DFT results

Cd4 Se3 Sn1 Te2 (space group R3m, No. 160), on the lattice of Pb4SnSe3Te2 by r²SCAN (remark: doubtful: a control may not isolate what it is meant to, or may not be quite as described; without LO-TO splitting) => top zone-centre optical mode 152 1/cm